DFT results

[mBEEF] Y₃Si(010) (#62), t_film = 13.6 Å: density of states within about 0.2 eV of the Fermi level = 1.031 states/eV per atom
[HSE06] Sc4Ir2Si, (0001) film, about 15 Å thick (on the ordered crystal's own axes): density of states within about 0.2 eV of the Fermi level = 0.442 states/eV per atom
[LDA] TiCuAl (P-6m2), (11-20) surface, 8.4 Å film: density of states within about 0.2 eV of the Fermi level = 1.067 states/eV per atom
[rev-vdW-DF2] ordered Ta₀.₅Nb₀.₅NiAl₂(010) (#8), t_film = 9.4 Å: density of states within about 0.2 eV of the Fermi level = 0.750 states/eV per atom
[vdW-DF3-opt2] BaCaZn, (100) film, about 14 Å thick (on the ordered crystal's own axes), with Cd for the outermost Ca: density of states within about 0.2 eV of the Fermi level = 1.009 states/eV per atom
[WC] AuInSb (F-43m): density of states within about 0.2 eV of the Fermi level = 0.560 states/eV per atom, mean Fermi velocity = 8.121 10⁵ m/s, elastic constant C11 = 90.92 GPa, elastic constant C12 = 65.61 GPa, elastic constant C44 = -6.22 GPa
[LDA] YAg₂Al(110) (#225), t_film = 7.1 Å: density of states within about 0.2 eV of the Fermi level = 0.614 states/eV per atom
[HSE12] Sc₂HfP₂(100) (#127), t_film = 13.8 Å: density of states within about 0.2 eV of the Fermi level = 0.472 states/eV per atom
[r²SCAN+rVV10] CoNiAs (#216): density of states within about 0.2 eV of the Fermi level = 0.730 states/eV per atom, mean Fermi velocity = 3.165 10⁵ m/s
[HSE06] IrRh₈(001) (#139), t_film = 3.8 Å: density of states within about 0.2 eV of the Fermi level = 1.271 states/eV per atom
[r²SCAN+rVV10] silicon telluride (Si₂Te₃) (#162), ultrathin sheet, thickness 1 layer: density of states within about 0.2 eV of the Fermi level = 0.427 states/eV per atom
[r2SCAN] rutile VO2 (P42/mnm), (101) surface, 7.2 Å film: density of states within about 0.2 eV of the Fermi level = 0.214 states/eV per atom, spin polarisation near the Fermi level = 100 %, largest spin moment on one atom = 1.472 μB